interstitial C close to the interfaces between SiO₂ and both polar basal faces of 4H-SiC (model 3), 0.6 Å into the amorphous SiO2 from interface 2, the C face, (000-1), of 4H-SiC against SiO2, bonded to 1 C + 1 O at charge +2, bonded to 1 C + 1 H + 2 Si at charge -2 / TASK (remark: one site in one model; includes a wider rearrangement of the stack; the defect moves or rebonds away from this site; the same calculation in HSE06 missed its lab check) / transition level above valence band of 4H-SiC (0/-1): 1.99 eV